Calculated properties

| compound | symmetry | case | method | remark | result |
|---|---|---|---|---|---|
| W2Se3Te | P-6m2 | neutral Te-on-Se antisite (site 1 of 3), 36-atom cell | r2SCAN+rVV10 | - | theoretical widest gap near the Fermi level 0.741 eV; theoretical gap between filled and empty levels 0.741 eV |
| Zr2Ni2Ag | P4/mbm | - | r2SCAN meta-GGA | - | volume 16.5 Å³/atom |
| Ba2CaF6(010) surface | Immm | 8.9 Å film | HISS | - | theoretical smallest direct gap 5.263 eV |
| Ti2WGe2 | P4/mbm | hafnium dopant on a titanium site, 1 in 12 | DFT (PBEsol) | - | density of states within about 0.4 eV of the Fermi level 0.436 states/eV per atom |
| Ti2MoIr3Si3 | Amm2 | - | PET-OMat-S (machine-learned potential) | - | bulk modulus 222 GPa |
| Ag9In2Bi | P4/mmm | - | HSE06 hybrid DFT | - | density of states within about 0.4 eV of the Fermi level 0.247 states/eV per atom |
| Ag2AlAsS4 | P1 | zinc dopant on an arsenic site, 1 in 4 | DFT (PBEsol) | - | lattice constant a 5.398 Å; lattice constant b 5.731 Å; lattice constant c 6.502 Å; mean distance from the doped site to its 4 nearest neighbours 2.317 Å; change in volume per atom 1.188 % |
| NaTl2BiI6 | R3 | lead dopant on a thallium site (site 1 of 2), 25% Pb | r2SCAN meta-GGA | - | net spin moment of the cell 1 μB; largest spin moment on one atom 0.408 μB |
| V2Mo2Ge3Si5 | Amm2 | - | MS-PBEl | - | density of states within about 0.4 eV of the Fermi level 0.353 states/eV per atom |
| gallium monosulfide (GaS) | R-3m | ruthenium dopant on a gallium site, 1 in 14 | r2SCAN+D3(BJ)-ATM | - | substitution energy 2.84 eV |
| Sr4Ca2SnGeTe8 | C2/m | - | r2SCAN meta-GGA | doubtful | mean electron effective mass 0.27 m_e |
| Y6As5Bi | C2/m | neutral interstitial oxygen, 36-atom cell | HSE06 hybrid DFT | - | density of states within about 0.4 eV of the Fermi level 0.070 states/eV per atom |
| CaZn4Al2(101) surface | I4/mmm | 12.3 Å film | r2SCAN+D3(BJ)-ATM | - | surface energy 1.04 J/m2 |
| WPt2Ni | - | (100) film, about 10 Å thick ({110} on the underlying tetragonal axes) | DFT (PBEsol) | - | theoretical band gap 0.00 eV |
| Cs4RuO4(010) surface | C2/m | 9.9 Å film | r2SCAN meta-GGA | - | largest spin moment on one atom 1.147 μB |
| YbAl2Ge2 | - | (0001) slab, about 14 Å thick, with In for the outermost Al | DFT (PBEsol) | doubtful | density of states within about 0.2 eV of the Fermi level 1.252 states/eV per atom |